First-principles data

r²SCAN run on amorphous indium gallium oxide with an atomic In:Ga ratio of 1:5, O atom (bonded to 1 In and 2 Ga; 1.74 Å from the defect) at interstitial H (charge -1; as a hydroxyl; nearest metals In at 2.5 Å, Ga at 2.6 Å, Ga at 2.6 Å, In at 3.0 Å and Ga at 3.2 Å) (remark: not checked against measurements; a learned potential made the glass; metals trap two of the electrons, and in HSE06 such forms are almost never as stable as charge +1; without the cell's charged background, about 0.2 eV higher per unit of positive charge; with the core hole its sign may differ) finished: initial-state O 1s binding-energy shift (relative to its element's mean in the defect-free film) = 0.18 eV, initial-state O 1s binding-energy shift (relative to the same atom without the defect) = -0.09 eV
r²SCAN run on amorphous indium zinc oxide with an atomic In:Zn ratio of 5:1, O atom (bonded to 3 In; 3.33 Å from the defect) at interstitial H (charge -1; as H on metal; nearest metals In at 1.9 Å, In at 2.0 Å, In at 2.8 Å, Zn at 3.0 Å and In at 3.2 Å) (remark: not checked against measurements; a learned potential made the glass; usually not the lowest form at this charge; includes a lasting rearrangement of the glass; without the cell's charged background, about 0.2 eV higher per unit of positive charge; with the core hole its sign may differ) finished: initial-state O 1s binding-energy shift (relative to its element's mean in the defect-free film) = -0.87 eV, initial-state O 1s binding-energy shift (relative to the same atom without the defect) = -0.12 eV
r²SCAN run on amorphous Ga-Zn oxide (Ga:Zn = 1:1), O atom (bonded to 1 Ga and 2 Zn; 2.13 Å from the defect) at an O vacancy holding two H (charge +2; as one H on metal and a hydroxyl; the missing O was bonded to 2 Ga and 1 Zn; nearest metals Ga at 1.5 Å, Zn at 2.4 Å, Ga at 2.5 Å, Zn at 3.1 Å and Zn at 3.3 Å) (remark: not checked against measurements; a learned potential made the glass; without the cell's charged background, about 0.2 eV higher per unit of positive charge; with the core hole its sign may differ) finished: initial-state O 1s binding-energy shift (relative to its element's mean in the defect-free film) = 0.07 eV, initial-state O 1s binding-energy shift (relative to the same atom without the defect) = 0.62 eV
r²SCAN run on a-InGaZnO4 (cooling rate 270 K/ps), O atom (bonded to 2 Ga; to 2 Ga and 1 Zn without the defect; 2.06 Å from the defect) at interstitial H (charge -1; as a hydroxyl; nearest metals Zn at 2.3 Å, Zn at 2.4 Å, In at 3.0 Å, Ga at 3.0 Å and In at 3.0 Å) (remark: not checked against measurements; a learned potential made the glass; metals trap two of the electrons, and in HSE06 such forms are almost never as stable as charge +1; without the cell's charged background, about 0.2 eV higher per unit of positive charge; with the core hole its sign may differ) finished: initial-state O 1s binding-energy shift (relative to its element's mean in the defect-free film) = -0.58 eV, initial-state O 1s binding-energy shift (relative to the same atom without the defect) = -0.66 eV
r²SCAN run on amorphous gallium zinc oxide with an atomic Ga:Zn ratio of 5:1, O atom (bonded to 3 Ga; 3.28 Å from the defect) at interstitial H (charge +1; as a hydroxyl; nearest metals Ga at 2.3 Å, Zn at 2.3 Å, Ga at 2.7 Å, Ga at 3.0 Å and Ga at 3.6 Å) (remark: not checked against measurements; a learned potential made the glass; without the cell's charged background, about 0.2 eV higher per unit of positive charge; with the core hole its sign may differ) finished: initial-state O 1s binding-energy shift (relative to its element's mean in the defect-free film) = 0.15 eV, initial-state O 1s binding-energy shift (relative to the same atom without the defect) = -0.23 eV
r²SCAN run on amorphous indium gallium oxide with an atomic In:Ga ratio of 3:1, O atom (of a hydroxyl; neighbours Ga at 2.24 Å (which has 6 O), In at 2.26 Å (5 O), In at 2.28 Å (6 O); H at 0.969 Å; 0.97 Å from the defect) at interstitial H (charge -1; as a hydroxyl; nearest metals Ga at 2.4 Å, In at 2.6 Å, In at 2.7 Å, In at 2.8 Å and In at 2.9 Å) (remark: not checked against measurements; a learned potential made the glass; metals trap two of the electrons, and in HSE06 such forms are almost never as stable as charge +1; includes a lasting rearrangement of the glass; without the cell's charged background, about 0.2 eV higher per unit of positive charge; with the core hole its sign may differ) finished: initial-state O 1s binding-energy shift (relative to its element's mean in the defect-free film) = 0.76 eV, initial-state O 1s binding-energy shift (relative to the same atom without the defect) = 1.49 eV
r²SCAN run on amorphous Ga2O3, O atom (bonded to 3 Ga; 3.33 Å from the defect) at an O vacancy (charge +2; the missing O was bonded to 3 Ga; nearest metals Ga at 1.6 Å, Ga at 2.5 Å, Ga at 2.7 Å, Ga at 3.2 Å and Ga at 3.3 Å) (remark: not checked against measurements; a learned potential made the glass; without the cell's charged background, about 0.2 eV higher per unit of positive charge; with the core hole its sign may differ) finished: initial-state O 1s binding-energy shift (relative to its element's mean in the defect-free film) = 0.27 eV, initial-state O 1s binding-energy shift (relative to the same atom without the defect) = 0.05 eV
r²SCAN run on amorphous indium zinc oxide with an atomic In:Zn ratio of 2:1, O atom (bonded to 1 In and 2 Zn; 1.96 Å from the defect) at interstitial H (charge -1; as a hydroxyl; nearest metals Zn at 2.5 Å, In at 2.5 Å, Zn at 2.5 Å, In at 2.9 Å and Zn at 3.1 Å) (remark: not checked against measurements; a learned potential made the glass; it may ionize in a larger cell; metals trap two of the electrons, and in HSE06 such forms are almost never as stable as charge +1; without the cell's charged background, about 0.2 eV higher per unit of positive charge; with the core hole its sign may differ) finished: initial-state O 1s binding-energy shift (relative to its element's mean in the defect-free film) = -0.47 eV, initial-state O 1s binding-energy shift (relative to the same atom without the defect) = 0.28 eV